DFT results

| Compound | Space group | Case | Theory | Energy of a vacancy of S with the RPA's correction [eV] |
|---|---|---|---|---|
| Pd₃Cs₂S₄ | No. 69 | neutral sulfur monovacancy | r²SCAN with the RPA's correction | 2.46 |